First-principles data

Formula, Symmetry, Case, Method, Remark, Volume [Å³ per atom]
BaAl2HfO6, "I-42m, tetragonal", -, SevenNet-l3i5 (machine-learned potential), -, 11.0
Ge2Sb2Se2Te3, Cm, +0.5% uniaxial strain along [100], r²SCAN, -, 30.6
NiBrI, "R3m, rhombohedral", -, MACE-MPA-0+D3(BJ) (machine-learned potential), -, 25.8
ordered HgTe0.25Se0.75, "P-43m, cubic", -, PBE, -, 32.3
ordered Sb2Se1.5S1.5, "Pmn21, orthorhombic", (010) in-plane biaxial strain of -1.6%, PBE+D3(BJ), -, 24.7
Zr3CN2, "C2/m, monoclinic", "C2/m ordered phase, 56% dissimilar pairs", PBEsol, -, 12.1
ordered Ge0.5Si2.5N4, "Pm, monoclinic", (001) in-plane biaxial strain of -0.8%, GFN1-xTB (tight binding), -, 11.5
SrPbTi2O6, "P4mm, tetragonal", -, PBE+U, doubtful, 12.6
TiMoCoAl5, "P4/mmm, tetragonal", -, RPBE, -, 14.9
FePdNi2, "R3m, rhombohedral", -3% strain applied along the [0001] axis, MACE-MPA-0 (machine-learned potential), -, 12.4
ordered Sn0.25Si0.75O2, "R3m, rhombohedral", -, PBE, -, 19.8
ZrPtS4, "C2/m, monoclinic", -, rVV10, -, 21.4